DFT results

DFT-r2SCAN gives cubic ZrOSe in No. 198 a bulk modulus B of 133 GPa.